First-principles data

formula  case  functional  remark  molecular adsorption energy (negative if bound) [eV]
clean copper (110) surface  butanethiol adsorbed, supercell area of 1.08 nm²  optB88-vdW//r2SCAN+rVV10  not checked against measurements  -1.10
clean tungsten (110) surface  HCOOH adsorbed, supercell area of 1.13 nm²  rev-vdW-DF2//r2SCAN+rVV10  this method missed its lab check on desorption  -1.79
amorphous SiO2 with 4.1 OH/nm²  Mo(CO)6 adsorbed on a full inhibitor layer of HCOOH (bound by HCOOH + OH* → CHO2* + H2O; 4.1 per nm²), less one molecule per cell,, supercell area of 1.45 nm²  optB88-vdW//r2SCAN+rVV10  not checked against measurements; one patch of a glass that a learned potential made; the slab has a lower form  -1.04
H-passivated Si(100)-2×1 with each dimer atom bonded to one H  SiHCl3 adsorbed, supercell area of 1.18 nm²  optB88-vdW//r2SCAN+rVV10  not checked against measurements  -0.42
amorphous Si3N4 with 4.3 NH2 and 4.3 NH per nm²  RuO4 adsorbed on a full inhibitor layer of HCOOH (bound by HCOOH + NH2* → CHO2* + NH3; 4.3 per nm²), less one molecule per cell,, 1.16 nm² cell  HSE06-D3(BJ)//r2SCAN+rVV10  not checked against measurements; one patch of a glass that a learned potential made; the slab has a lower form  -0.61
amorphous Al2O3 with 7.2 OH per nm²  Mo(CO)6 adsorbed on a full inhibitor layer of ethanethiol (bound by EtSH + OH* → C2H5S* + H2O; 4.5 per nm²), 1.11 nm² cell  HSE06-D3(BJ)//r2SCAN+rVV10  not checked against measurements; one patch of a glass that a learned potential made; the slab has a lower form  -0.54
bare TiN(100)  pyrrole adsorbed, 1.16 nm² cell  rev-vdW-DF2//r2SCAN+rVV10  not checked against measurements  -0.67
bare Ru(0001)  RuO4 adsorbed on a full inhibitor layer of 1,3-dimethylimidazol-2-ylidene (bound by IMe → C5H7N2* + ½ H2; 3.8 per nm²), less one molecule per cell,, 1.57 nm² cell  optB88-vdW//r2SCAN+rVV10  not checked against measurements  -4.33
dimerized (100) face of Si0.5Ge0.5 (2×1 reconstruction, every dimer atom singly H-terminated)  tricarbonyl(trimethylenemethane)ruthenium adsorbed, supercell area of 1.22 nm²  optB88-vdW//r2SCAN+rVV10  not checked against measurements; one random arrangement of the alloy  -0.55
amorphous Ta2O5 with 4.7 OH/nm²  H2O adsorbed on a full inhibitor layer of butylphosphonic acid (bound by BuPO3H2 + OH* → PC4H10O3* + H2O; 4.7 per nm²), supercell area of 1.27 nm²  ωB97M-V//r2SCAN+rVV10  r2SCAN+rVV10 missed its lab check on layers' densities and losses; one patch of a glass that a learned potential made; the reference surface relaxed to a lower form; the slab has a lower form  -0.58
amorphous HfO2 with 6.7 OH per nm²  tricarbonyl(trimethylenemethane)ruthenium adsorbed on a full inhibitor layer of butanethiol (bound by BuSH + OH* → C4H9S* + H2O; 3.3 per nm²), 1.19 nm² cell  optB88-vdW//r2SCAN+rVV10  not checked against measurements; one patch of a glass that a learned potential made  -0.84
amorphous TiO2 with 4.1 OH/nm²  tetrakis(dimethylamido)hafnium adsorbed on a full inhibitor layer of acetylacetone (enol) (bound by Hacac + OH* → C5H7O2* + H2O; 2.0 per nm²), supercell area of 1.46 nm²  optB88-vdW//r2SCAN+rVV10  not checked against measurements; one patch of a glass that a learned potential made  -1.31
clean molybdenum (110) surface  tricarbonyl(cycloheptatriene)molybdenum adsorbed on a full inhibitor layer of butanethiol (bound by BuSH → C4H9S* + ½ H2; 5.9 per nm²), supercell area of 1.54 nm²  optB88-vdW//r2SCAN+rVV10  not checked against measurements  -0.61